A defect pair of a missing Zr atom and a P substitutional on Si (V$_\text{Zr}$–P$_\text{Si}$) in zircon-type ZrSiO$_{4}$ (charge -1, C1 symmetry, local vibrational mode: the 2nd highest of 3 found about its light atoms, mainly a stretch of Si-O, in a phonon gap) was studied in r²SCAN (remark: its lab check passed, but had no case like this), where its isotopic shift in harmonic frequency when the defect's ¹⁶O is replaced by ¹⁸O equals -24.8 cm⁻¹ and its ²⁸Si→³⁰Si isotope shift of the harmonic frequency for one Si atom 1.71 Å from the defect's O equals -6.5 cm⁻¹.
S trapped at a vacancy of Al in RhAl (Pm-3m) (S next to 8 Rh and 5 Al, including the vacancy's formation, S taken from H2S with release of H2, removed Al referred to the pure element) was studied in PBEsol on rescaled r2SCAN geometries (remark: not checked against measurements), where its energy of solution ΔE$_{sol}$ (ZPE not included) equals 3.84 eV and its heat of solution with the ZPE correction calculated in r2SCAN equals 3.74 eV.
Within harmonic transition-state theory on rev-vdW-DF2, the reaction Ru(acac)2(CO)$_{2}$* → Ru(acac)(CO)$_{2}$* + acac* on Ru(0001) precovered with 5.7 CO per nm² (1.59 nm² cell, acac: acetylacetonate) (remark: this method missed its lab check on clean surfaces' barriers; a lower path may have been missed; DFT didn't follow the whole path; may be too fast, as any rise to the separated fragments isn't counted) is found to have a log10 of the rate constant of the forward reaction in s⁻¹ at 200 °C of 1.9, a log10 of the rate constant of the forward reaction in s⁻¹ at 300 °C of 4.0 and a log10 of the rate constant of the forward reaction in s⁻¹ at 400 °C of 5.5.
Within harmonic transition-state theory on RPBE//rev-vdW-DF2, the surface reaction Hf(NH)F3(ads) + H(ads) → Hf(NH)F2(ads) + HF(ads) on Hf/N-terminated HfN(100) (remark: freeing the products takes more than this barrier; a much lower path may exist; no saddle, and the path may rise further; a reactant or product has no intact minimum) is found to have a log10 of the forward rate coefficient in s⁻¹ per surface site at 200 °C, for unit coverages of the reactants of -17.1, a log10 of the forward rate coefficient in s⁻¹ per surface site at 300 °C, for unit coverages of the reactants of -11.7 and a log10 of the forward rate coefficient in s⁻¹ per surface site at 400 °C, for unit coverages of the reactants of -8.0.
An In atom (bonded to 5 O and 1 H; to 6 O without the defect; 2.03 Å from the defect) at an O vacancy holding one H (charge +1; as H on metal; the missing O was bonded to 2 In and 1 Ga; nearest metals In at 2.1 Å, In at 2.3 Å, Ga at 2.7 Å, Zn at 3.0 Å and Ga at 3.2 Å) in amorphous 2:1:3 indium-gallium-zinc oxide was studied in HSE06 on r2SCAN geometries (remark: such values missed their lab check, which had only other elements; a learned potential made the glass; includes a lasting rearrangement of the glass; the sign means little, as η is near 1), where its ¹¹⁵In nuclear quadrupole coupling constant (C_Q) equals -211 MHz.
gaseous Fe(C6H6)(C4H6) (name: (benzene)(butadiene)iron) was studied in G0W0@ωB97X-D3(BJ)//ωB97X-D3(BJ) (remark: not checked against measurements), where its E$_{B}$ of occupied level 7 (numbered from the HOMO, degenerate levels grouped) equals 12.3 eV, its E$_{B}$ of occupied level 8 (numbered from the HOMO, degenerate levels grouped) equals 12.7 eV, its E$_{B}$ of occupied level 9 (numbered from the HOMO, degenerate levels grouped) equals 13.1 eV, its E$_{B}$ of occupied level 10 (numbered from the HOMO, degenerate levels grouped) equals 13.7 eV, its E$_{B}$ of occupied level 11 (numbered from the HOMO, degenerate levels grouped) equals 14.2 eV and its E$_{B}$ of occupied level 12 (numbered from the HOMO, degenerate levels grouped) equals 15.2 eV.
Within RPBE on r2SCAN geometries, the recoil ejection of MoCl2 from the surface of initially clean Mo(100) surface with Cl at a coverage of 7.6 × 10¹⁴ cm⁻² (kick along the outward normal to the group MoCl2 as a whole with ligands that it shared with its neighbours, which has 9 Mo-Mo and 2 Cl-Mo bonds to the surface and whose Mo lies 2.03 Å below the highest atom, 0.79 nm² cell at 0 K) (remark: the same calculation in r2SCAN missed its lab check on differences between elements' cohesive energies) is found to have an energy to remove a neutral MoCl$_{2}$ fragment to infinity without any relaxation of 7.55 eV.
the gas-phase dissociative ionization e⁻ + Hf(NMe2)3(OH) → Hf(NMe2)2(OH) + NMe2⁺ (rearranged) + 2 e⁻ was studied in r2SCAN-D4//ωB97X-D3(BJ) (remark: not checked against measurements), where its reaction threshold energy from thermochemistry at 0 K equals 9.82 eV.